gallium nitride (GaN), defect pair of Ga-site Cd and Ga-site Si (Cd_Ga–Si_Ga), charge +1, spin 1/2, about C1 symmetry, nucleus: Ga with 4 N at 1.92 to 1.99 Å, 1.95 Å from the atom with the most spin; r2SCAN on HSE06 geometries (remark: the isotropic part lacks core polarization; in a test radical the isotropic part was over 25% off the all-electron value); gallium-69 contact hyperfine constant -77.4 MHz; b(⁶⁹Ga) (axial hf term, A∥ = a + 2b) 1.45 MHz